Calculated properties

We ran DFT-PBEsol on the Fe₃Ir (100) surface [Pmmn, #59] (4.0 Å film) and found that its N(E) within ~0.2 eV of E_F is 1.741 states/eV per atom, its spin polarization near the Fermi level is -14.17 % and its highest spin moment of any atom is 2.529 Bohr magnetons.
When MgMnNi₂N [P4/mmm, #123] is calculated with DFT-PBEsol, the compression modulus is 171 GPa.
When InCu₃O₂ [Cmce, #64] is calculated with DFT (r2SCAN), the V/N is 16 Å³/atom.
We ran DFT (r2SCAN) on a neutral Cd vacancy in CdZn₃S₂Te₂ [P3m1, #156] (32-atom cell) and found that its mean outward NN displacement Δr around the defect is -0.102 Å and its largest displacement of a host atom is 0.178 Å.
When Pb at the Ti position in TiSi₂ [P3₂12, #153] (1 in 9) is calculated with BEEF-vdW, the N(E) within ~0.4 eV of E_F is 0.409 states/eV per atom.
When the ScNiAl₂ (001) surface [Cmcm, #63] (10.0 Å film) is calculated with DFT (r2SCAN), the N(E) within ~0.2 eV of E_F is 0.561 states/eV per atom.
We ran hybrid DFT (HSE06) on a neutral Sn vacancy (next to 4 Ge) in SnGe₃ [C2/m, #12] (32-atom cell, Sn-rich) (remark: doubtful: it includes the strain energy of another functional's geometry) and found that its formation enthalpy is 3.0 eV.
We ran DFT (r2SCAN) on cubic Ti₂C and found that its lattice parameter a is 8.621 Å. As measured, it has a = 8.6 Å (ordered carbon vacancies, 33 at.% C).
When the CuPS (010) surface [Pnma, #62] (8.8 Å film) is calculated with DFT-PBEsol, the γ_surf is 0.6 J m-2.
When Fe8Co7Ni [Fmmm] is calculated with DFT (r2SCAN), the lattice parameter a is 8.027 Å, the unit-cell parameter b is 8.038 Å and the c-axis length is 11.35 Å.
When RuTlF₆ [R3̄m, #166] is calculated with DFT (r2SCAN), the V/N is 16 Å³/atom.
We ran vdW-DF-C09 on a neutral Cd-on-Te antisite (site 3 of 6) in Cd4SeTe3 [Pm] (32-atom cell, from the pure elements) (remark: doubtful: it includes the strain energy of another functional's geometry) and found that its formation enthalpy is 2.9 eV.
We ran r²SCAN+rVV10 on Co at the Cu position (site 1 of 2) in La₃Cu₂BiO₈ [P4mm, #99] (1 in 4) (remark: doubtful) and found that its spin polarization near the Fermi level is -32.49 % and its total magnetic moment per cell is 2.881 Bohr magnetons.
We ran r²SCAN+SOC on neutral antisite Nb on the Ti sublattice (site 2 of 3) in NbTi₅C₆ [P2/m, #10] (24-atom cell) and found that its N(E) within ~0.4 eV of E_F is 0.233 states/eV per atom.
When the ZrNbNO₃ (100) surface [P2₁, #4] (10.0 Å film) is calculated with MACE-MPA-0 (machine-learned potential), the γ_surf is 1.2 J m-2.
When LiScTi2O6 [Pmc21] is calculated with DFT-PBEsol (remark: doubtful), the harmonic average of the effective mass of holes over crystal directions is 1.958 m_e.